tetragonal In2ZnSc (P4/mmm) was studied in r²SCAN+rVV10, where its density equals 7.07 g/cm³, its energy above competing phases equals -2 meV/atom, its cohesive energy equals 3.20 eV/atom and its states at Fermi level equals 0.30 per eV per atom.